Computed values

According to DD-r²SCAN, Re replacing Al in α-Al2O3 (R-3c) (net spin 3 μB at charge +1 and 2 μB at charge 0) (remark: such values missed their lab check) has a full width at half maximum of the emission band at 0 K for electron capture at charge +1 of 0.74 eV and an emission bandwidth at 0 K for hole capture by a center of charge 0 of 0.75 eV.
According to r²SCAN+rVV10//rev-vdW-DF2, the reaction Al(N(CH3)2)3* → Al(N(CH3)2)2* + N(CH3)2* on Al-terminated RuAl(100) precovered with 2.5 (Cp) per nm² (1.61 nm² cell) (remark: the same calculation in rev-vdW-DF2 missed its lab check on clean surfaces' barriers; any barrier to entering the layer is left out) has an Ea,app (from the gas-phase reactant) of 0.01 eV.